Simulation summary

crystal  space group  system  theory  remark  result
AlAsInSb  Pmmn  -  HSE06  -  calculated band gap 0.0 eV
Ba2CuO4  Fmmm  -  r2SCAN  -  density of states within about 0.4 eV of the Fermi level 0.568 states/eV per atom
Pb3S3Se2Sn2  I4mm  (110) surface, 11.8 Å film  PBEsol  -  surface energy 0.2 J/m2
Ru2Si2U  I4/mmm  (100) surface, 4.1 Å film  LDA  not the ground state; doubtful: it includes the strain energy of another functional's geometry  surface energy 2.4 J/m2
Ga2YZn4  Cmmm  -  PBEsol  -  volume 17 Å³/atom
KIrF6  R-3m  (11-20) surface, 7.6 Å film  HSE06  -  ionization potential 8.6 eV
face-centered cubic metallic silver  -  Nb at a substitutional site (Nb_{Ag}), 1 in 27  BLYP  doubtful  density of states within about 0.4 eV of the Fermi level 0.467 states/eV per atom
FeGeMn  Pmmn  -  PBEsol  -  density of states within about 0.4 eV of the Fermi level 0.619 states/eV per atom; spin polarisation near the Fermi level -34.75 %; largest spin moment on one atom 2.707 μB
BaZn2  Imma  (110) surface, 10.5 Å film  PBEsol  -  surface energy 0.7 J/m2
Zn2STe  R3m  (11-20) surface, 8.1 Å film  LDA  -  electron affinity 4.0 eV
CuGaOS  P2_1/c  (001) surface, 8.8 Å film  HSE06  -  calculated band gap 2.5 eV
Bi2Ca2SSr2  I4/mmm  -  BEEF-vdW  -  calculated smallest direct gap 0.786 eV